| Formula | Space group | System | Method | Remark | Conductance in the ballistic limit [G₀] | Ballistic Landauer conductance per cross-sectional area G/A [×10¹⁵ S/m²] | (G_bal/A)/(G_bal/A)_bulk | Conductivity normalised by its bulk value at the same constant τ |
|---|---|---|---|---|---|---|---|---|
| hafnium silicide (HfSi2) | Cmcm, orthorhombic | unsupported Ø 1.3 nm nanowire with [100] axial orientation, made, 30-atom Hf10Si20 repeat unit, axial transport at 300 K | PBEsol + non-self-consistent spin-orbit coupling on rescaled r²SCAN geometries | not checked against measurements; partly reconstructed from the ideal cut | 3.97 | 0.234 | 0.635 | 0.238 |